First-principles data

When CuK5Sb2(10-10) surface (R-3m, #166) (5.1 Å slab) is calculated with r²SCAN, the electron affinity is 1.80 eV.
When anticotunnite dilithium sulfide(010) surface (5.6 Å slab) is calculated with rSCAN, the electron affinity is 1.98 eV.